{"formula": "amorphous Ga-Zn-O with Ga:Zn = 1:5", "case": "O atom (bonded to 1 Ga and 3 Zn; 3.04 Å from the defect) at interstitial H (charge -1; as a hydroxyl; nearest metals Ga at 2.2 Å, Ga at 2.5 Å, Zn at 2.6 Å, Zn at 2.6 Å and Zn at 2.9 Å)", "xc": "DFT-r2SCAN", "remark": "such values missed their lab check; a learned potential made the glass; it may ionize in a larger cell; metals trap two of the electrons, and in HSE06 such forms are almost never as stable as charge +1", "quadrupole coupling C_Q of ¹⁷O [MHz]": 3.21, "field-gradient asymmetry η": 0.61}
{"formula": "amorphous 2:1:3 indium-gallium-zinc oxide", "case": "O atom (bonded to 1 In and 3 Zn at 1.89 to 2.27 Å), sample 3, generated by quenching, no defect introduced", "xc": "r²SCAN with semicore states", "remark": "such values missed their lab check; a learned potential made the glass", "quadrupole coupling C_Q of ¹⁷O [MHz]": 1.91}
{"formula": "amorphous 10:1:1 indium-gallium-zinc oxide", "case": "O atom (bonded to 2 In and 1 Ga at 1.82 to 2.16 Å), sample 5, generated by quenching, no defect introduced", "xc": "LAK on r²SCAN geometries", "remark": "such values missed their lab check; a learned potential made the glass", "quadrupole coupling C_Q of ¹⁷O [MHz]": 4.76}
{"formula": "amorphous 2:3:1 indium-gallium-zinc oxide", "case": "O atom (bonded to 2 In and 1 Ga; 3.22 Å from the defect) at an O vacancy (charge 0; the missing O was bonded to 1 In and 2 Ga; nearest metals Ga at 1.5 Å, In at 1.9 Å, Ga at 2.4 Å, Ga at 3.3 Å and Ga at 3.7 Å)", "xc": "HSE06 on r²SCAN geometries", "remark": "such values missed their lab check; a learned potential made the glass", "quadrupole coupling C_Q of ¹⁷O [MHz]": 5.19}